Pca2_1 HfO₂ (001) slab in vacuum (6 cation layers), polar c axis, 1×2 supercell, 1 F⁻ adsorbed on the positive surface and as many O replaced by F on the negative surface per 52 Å² cell
functional: r2SCAN+rVV10
remark: not checked against measurements; includes the effect of the field from its faces' net charge
half the slab's total excess 2D stress along the 5.01 Å lattice vector (tensile positive): -1.68 N/m
excess stress per surface transverse to the 5.01 Å cell edge (positive values tensile): 2.42 N/m
excess shear stress abs(σ12) per slab surface (axis 1 along the 5.01 Å lattice vector): 1.10 N/m